DFT results

## iron(II) sulfide (P6$_3$/mmc)
LDA results
remark: doubtful
total magnetic moment per atom: 0.0 Bohr magnetons per atom